| compound | symmetry | theory | remark | formation energy per atom [eV per atom] |
|---|---|---|---|---|
| Li3InGa | R3m | PBEsol | doubtful: it includes the strain energy of another functional's geometry | -0.32 |